Computed values

When arsenic at the selenium position (As_Se) in Al4CdP4Se in R3m (substituted fraction x = 1/4) is calculated with HSE06, the calculated gap between filled and empty levels is 0.000 eV.

When Sb substituting for Sn (site 4 of 5) in Sn5S4Se6 in P3m1 (1 in 15) is calculated with TPSSh (remark: doubtful: the step to a band edge, which was taken from another method's bands, may not hold here), the calculated gap between filled and empty levels is 0.000 eV.

We ran TPSSh on AlAs4Ga6Sb3 in Cm and found that its calculated gap between filled and empty levels is 0.151 eV.

We ran AM05 on Hg2SeTe in P3m1 and found that its calculated gap between filled and empty levels is 0.000 eV.

We ran r²SCAN on BiSb3Y4 in Pm-3m and found that its calculated gap between filled and empty levels is 0.000 eV.

We ran LDA on Cd7HgS7Se in R3m and found that its calculated gap between filled and empty levels is 0.028 eV.

When germanium at the copper position (Ge_Cu) in roquesite (copper indium disulfide) (substituted fraction x = 1/8) is calculated with PBEsol, the calculated gap between filled and empty levels is 0.000 eV and the calculated widest gap near the Fermi level is 0.342 eV. As measured, undoped CuInS2 (chalcopyrite, I-42d) has a band gap of 1.53 eV.

We ran HSE06 on cadmium at the tantalum position (Cd_Ta) in tantalum monoarsenide (TaAs) in I4_1md (with 5.56% cadmium) and found that its calculated gap between filled and empty levels is 0.000 eV.

When Te substituting for S in SnPt2SSe5 in P3m1 (1 in 4) is calculated with r2SCAN+D3(BJ), the calculated gap between filled and empty levels is 0.018 eV.

When iron at the manganese position (Fe_Mn) in manganese monoselenide (MnSe) in I-4m2 (substituted fraction x = 1/16) is calculated with HSE06, the calculated gap between filled and empty levels is 3.160 eV, the net spin moment of the cell is 1 μB and the largest spin moment on one atom is 4.492 μB.

We ran PBEsol on a neutral germanium vacancy defect (Vac_Ge) (site 1 of 4) in Ge4S3Sn3Te4 in Cm (simulation box of 42 atoms) and found that its calculated gap between filled and empty levels is 0.000 eV.

We ran HSE06 on a neutral native hafnium interstitial (Hf_i) in HfPbSe4Tl2 in C2/c (simulation box of 32 atoms) and found that its calculated gap between filled and empty levels is 0.000 eV.

When a neutral strontium vacancy defect (Vac_Sr) in P2Rh2Sr in P3_221 (simulation box of 30 atoms) is calculated with PBEsol, the calculated gap between filled and empty levels is 0.000 eV.

When a neutral native arsenic interstitial (As_i) in AsB6P5 in Cm (simulation box of 24 atoms) is calculated with HSE06, the calculated gap between filled and empty levels is 0.000 eV.

We ran LDA on a neutral cadmium antisite on the tin site (Cd_Sn) (site 2 of 2) in CdSe2Sn in P-1 (simulation box of 24 atoms) and found that its calculated gap between filled and empty levels is 0.000 eV.

When a neutral niobium vacancy defect (Vac_Nb) (site 1 of 4) in As3Nb7P5Ta in C2 (simulation box of 32 atoms) is calculated with r2SCAN+SOC, the calculated gap between filled and empty levels is 0.000 eV.

We ran r2SCAN+D3(BJ) on Br2Ga21In3S12Te10 in P31m (middle pair) and found that its calculated gap between filled and empty levels is 0.000 eV.

We ran r²SCAN on germanium at the indium position (Ge_In) (next to 4 Sb) in AlInPSb in R3m (substituted fraction x = 1/8) and found that its calculated gap between filled and empty levels is 0.000 eV.

We ran HSE06 on a neutral Ti-on-V antisite in Ti2VO6 in P42/mnm (36-atom cell) and found that its calculated gap between filled and empty levels is 2.230 eV, its net spin moment of the cell is 3 μB and its largest spin moment on one atom is 0.843 μB.

We ran LDA on a neutral indium antisite on the arsenic site (In_As) (site 1 of 3) in AlAs6In6P in Imm2 (simulation box of 28 atoms) and found that its calculated gap between filled and empty levels is 0.000 eV.

We ran HSE06 on Bi2In9La3Te16Y6 in P1 (well-separated dopants) and found that its calculated gap between filled and empty levels is 0.000 eV.

We ran r2SCAN+D3(BJ) on Ba2Si in P31m and found that its calculated gap between filled and empty levels is 0.036 eV.

We ran r2SCAN+rVV10 on a neutral osmium antisite on the iron site (Os_Fe) in double perovskite Ca2FeO6Os (simulation box of 40 atoms) (remark: doubtful) and found that its calculated gap between filled and empty levels is 0.000 eV.

When Ga substituting for In in BaInSnH in P3m1 (25% Ga) is calculated with vdW-DF3-opt2, the calculated gap between filled and empty levels is 0.156 eV.